When the Co-Pt-Pd-Ni compound CoPtPdNi₅ (P4/mmm) ([110] axis strained uniaxially by +0.5%) is calculated with GGA-PBEsol, the cell volume per atom is 11.6 Å^3/atom.